DFT results

* rock salt PbSe: DFT-PBEsol cell parameter a 6.103 angstrom [expt.: a = 6.124 Å (halite, 298 K)]
* Y6Sb2AsTe3 (space group P-1, #2), neutral Y-site vacancy (V_Y) (next to 3 Sb and 3 Te), 36-atom cell, chemical potentials of the pure elements: r2SCAN+SOC (remark: doubtful: it includes the strain energy of another functional's geometry) defect formation energy 1.90 eV
* Fr3OI (space group P63/mmc, #194), (10-10) slab, slab thickness = 7.0 Å: DFT-r2SCAN average nearest-neighbor distance ⟨dNN⟩ 3.099 angstrom, separation of the film's two opposite outermost atomic planes 4.349 angstrom, smallest interatomic separation 2.840 angstrom
* Sn2Si5 (space group C2/m): DFT-HSE06 calculated max. energy gap near EF 0.628 eV, calculated occupied-unoccupied gap 0.628 eV
* Si2GeSn (space group Ama2, #40), C-for-Ge substitution (C_Ge), on 1 of 8 sublattice sites: DFT-HSE06 (remark: doubtful: it includes the strain energy of another functional's geometry) substitution energy E_sub 2.28 eV
* Ir3Pt (space group P4/mmm), (110) surface, 3.8 Å film: DFT-r2SCAN γ_surf 2.82 J m⁻²
* HfS2 (space group R-3m, #166), two-dimensional (2D) nanosheet, 2 ML: rVV10 energy of cleavage 0.38 J m⁻²
* Ca2SiGeO6 (space group Fm-3m, #225): DFT-PBEsol compression modulus 211 GPa
* Mg3Pt7 (space group C2/m, #12): DFT-PBEsol frequency of the lowest Γ-point optical mode (negative values denote imaginary frequencies) 70.97 cm^-1
* BaAl2S4 (space group I422, #97), (1 0 0) slab, slab thickness = 15.3 Å: DFT (LDA) VBM depth below vacuum 6.35 eV
* Mg2ScPd2 (space group P-3m1, #164): DFT-PBEsol single-crystal elastic constant C33 126.6 GPa, single-crystal elastic constant C44 33.08 GPa, Poisson's ratio (Voigt–Reuss–Hill average) 0.329, longitudinal wave speed cL in a polycrystal 4.857 km s⁻¹, polycrystalline transverse sound velocity 2.450 km s⁻¹, ΘD (elastic) 305.7 K
* Se8Te3O (space group C2, #5): rev-vdW-DF2 average nearest-neighbor distance around Te (CN = 2) 2.652 angstrom, average nearest-neighbor distance around O (CN = 2) 1.914 angstrom
* ScSbO4 (space group I41md, #109), neutral Sc-site vacancy (V_Sc), 24-atom cell, chemical potentials of the pure elements: DFT-PBEsol defect formation energy 14.52 eV
* LiAgAl2Se4 (space group I-4, #82), Sn-for-Al substitution (Sn_Al) (site 2 of 2), on 1 of 8 sublattice sites: DFT-HSE06 calculated max. energy gap near EF 1.392 eV, calculated occupied-unoccupied gap 0.338 eV, net spin magnetic moment per cell 0.998 μ_B, largest single-site spin moment (m_max) 0.188 μ_B
* YAgW2O8 (space group C2/m, #12), neutral O-site vacancy (V_O) (site 4 of 5), 24-atom cell, chemical potentials of the pure elements: DFT-HSE06 (remark: doubtful: it includes the strain energy of another functional's geometry) defect formation energy 5.21 eV
* IrAl3 (space group P63/mmc, #194): LAK density of states N(E) averaged over approximately EF ± 0.4 eV 0.193 states/eV per atom
* LaPdGaN (space group P4/nmm, #129), neutral Ga-site vacancy (V_Ga), 32-atom cell, chemical potentials of the pure elements: DFT-HSE06 (remark: doubtful: it includes the strain energy of another functional's geometry) defect formation energy 2.08 eV
* Rb2TiF5 (space group Immm, #71), (0 1 0) slab, slab thickness = 6.3 Å: DFT-HSE06 largest single-site spin moment (m_max) 0.764 μ_B
* ScNiAl (space group P31m), Ga substituting for Al, 1 in 9: r2SCAN+SOC (remark: doubtful: this method may have relaxed the cell to another structure than the given one) density of states N(E) averaged over approximately EF ± 0.4 eV 0.654 states/eV per atom
* HfRuSi (space group Pnma, #62), (1 0 0) slab, slab thickness = 15.9 Å: DFT-HSE06 calculated bandgap energy 0.00 eV
* AuAg7 (space group Fm-3m, #225): r2SCAN+SOC density of states N(E) averaged over approximately EF ± 0.4 eV 0.263 states/eV per atom
* VRh (space group P4/mmm, #123), (1 1 0) slab, slab thickness = 3.8 Å: DFT-HSE06 density of states N(E) averaged over approximately EF ± 0.2 eV 0.884 states/eV per atom
* HgSb2 (space group I41/amd), (110) surface, 10.3 Å film: DFT-PBEsol workfunction 4.35 eV
* Mn2AlO6 (space group P-31m, #162), (10-10) slab, slab thickness = 8.1 Å: PBEsol+DMFT largest persistent d-electron local moment in the paramagnet 2.831 μ_B, maximum instantaneous local moment of a d shell 3.062 μ_B